DFT results

formula, space group, theory, N(EF) [per eV per atom]
rhombohedral C1 La2 S1, R-3m, r2SCAN, 0.074